Simulation summary

Formula	Space group	System	Method	Remark	Result
dissociation of adsorbed C2H6 into 2 adsorbed CH3 on Ru(0001)	-	-	harmonic transition-state theory on rev-vdW-DF2	this method missed its lab check on barriers	log10 of the forward rate constant in s⁻¹ at 200 °C -8.2; log10 of the forward rate constant in s⁻¹ at 300 °C -4.7; log10 of the forward rate constant in s⁻¹ at 400 °C -2.3; log10 of the reverse rate coefficient in s⁻¹ per surface site at 300 °C, for unit coverages of the reacting species -8.8; log10 of the reaction probability per gas-surface collision at 300 °C -16.7
amorphous InGaZnO4 surface at a coverage of 6.9 OH per nm²	-	surface Ga atom (bonded to 3 O, and to C of the adsorbate; 2.0 Å below the adsorbate-free surface's top heavy atom) beside reacted AlEt3 (split into C4H10Al (on O) and C2H5 (on Ga)), surface coverage 0.86 nm⁻²	HSE06 ΔSCF on r2SCAN+rVV10 geometries	its lab check passed, but had no case like this; one small patch, and a learned potential made the glass; the surface is metastable, as it has a lower form; its calibration, in a metal, may not carry over; other products may be lower	Ga 2p3/2 core-electron binding energy (CEBE) from the adsorbate-free substrate's vacuum level on a scale anchored to one measured line 1121.70 eV
elementary step *MoO2Cl2 + *BH2 → *MoO2Cl + *BH2Cl on the Mo(110) surface	-	-	optB88-vdW//rev-vdW-DF2	the same calculation in rev-vdW-DF2 missed its lab check; no saddle was found on the path	energy barrier of the proposed pathway from the isolated adsorbed reactants 1.05 eV
diamond cubic Si	-	interstitial fluorine, defect charge -1, concentration 1e20 cm⁻³, carrier-phonon scattering not included	PBEsol (partly with r2SCAN force constants) + T-matrix and Boltzmann transport	the same calculation in r2SCAN missed its lab check on dopants that give free carriers	lattice thermal conductivity suppression (1 − κ_L/κ_L,0) at room temperature 33 %; additional thermal resistivity at room temperature 3.7 m K/kW
hydroxylated monoclinic HfO2(-111), with 2.3 terminal OH and 2.3 bridging OH per nm²	-	surface Hf atom (bonded to 6 O, and to Cl of the adsorbate; 1.8 Å below the adsorbate-free surface's top heavy atom; one of 2 alike) beside intact adsorbed Si(nPr)Cl3, coverage 0.76 per nm²	PBEsol ΔSCF on r2SCAN+rVV10 geometries	its lab check passed, but had no case like this; its calibration, in a metal, may not carry over; at best metastable, as a reacted form is lower; less sure for a transition metal in a compound	Hf 4f7/2 core-electron binding energy (CEBE) from the adsorbate-free substrate's vacuum level on a scale anchored to one measured line 21.02 eV
reaction Al(acac)(CH3)* → Al(CH3)* + acac* on Cu(111)	-	acac: acetylacetonate	RPBE//rev-vdW-DF2	-	forward activation barrier from the adsorbed reactant 2.13 eV
monoclinic Lu2Mo2C3	C2/m	relaxed using the r2SCAN functional, b the shortest axis and a the longest	LAK	-	resistivity × mean free path (constant MFP, based on direction-averaged conductivity) 25.6 ×10⁻¹⁶ Ω m²
the aqueous equilibrium [AsO2(HO2)(OH)]⁻ + H2O2 ⇌ [AsO2(HO2)2]⁻ + H2O	-	ligand, in any protonation state: peroxide	PBE0-D3(BJ)/SMD//B3LYP-D4 with 12 explicit outer waters	not checked against measurements, and ωB97M-V/SMD's mean absolute error on binding constants is 1.8 log units	logarithm of the equilibrium constant (log_10 K) at 25 °C -2.4
interstitial oxygen in amorphous indium gallium zinc oxide (In:Ga:Zn = 2:1:1)	-	peroxide when q = 0, with d(O–In) = 2.12, 2.22 Å for one O, d(O–Zn) = 2.01 Å and d(O–In) = 2.16 Å for the other, ε_F at the CBM, O-rich limit (½O2 reference)	HSE06	a learned potential made the glass; not checked against measurements, and a related check on crystals missed; one site in one model	formation energy in charge state 0 0.56 eV; formation energy in charge state -2 -0.10 eV
adsorbed CH3 layer on Mo–N-terminated β-phase Mo2N(001)	-	periodic surface cell of 1.08 square nanometres	optB88-vdW//rev-vdW-DF2	not checked against measurements; the surface itself rearranges; at best metastable in rev-vdW-DF2; lies above a mixture of thinner and denser layers in rev-vdW-DF2	average E_ads at 12.0 adsorbates/nm², negative for exothermic adsorption -1.28 eV
amorphous Ga-Zn oxide (Ga:Zn = 5:1)	-	O atom (neighbours Ga at 1.83 Å (which has 3 O), Ga at 1.89 Å (5 O), Zn at 1.92 Å (4 O); 3.25 Å from the defect) at an O vacancy holding one H (charge 0; as H on metal; the missing O was bonded to 3 Ga; nearest metals Ga at 1.6 Å, Ga at 1.8 Å, Ga at 2.0 Å, Ga at 3.5 Å and Ga at 3.5 Å)	r²SCAN	not checked against measurements; a learned potential made the glass; the structure isn't a minimum in HSE06; this form is never the stable one in HSE06	A_iso(¹⁷O) -18.5 MHz; smallest-magnitude ¹⁷O A-tensor principal component -7.8 MHz; ¹⁷O hyperfine principal value (intermediate in magnitude) -8.1 MHz; largest-magnitude principal value of the ¹⁷O hyperfine tensor -39.5 MHz
gas-phase reaction WCl5 + Si(OH)2(OSiH3)2 → W(OSi(OH)(OSiH3)2)Cl4 + HCl	-	second reactant: a molecular model of a geminal silanol; surface modeled: silica	PW6B95-D3(BJ)//ωB97X-D3(BJ)	not checked against measurements; strong spin-orbit coupling is left out	Δ_rH(298 K) -53.1 kJ/mol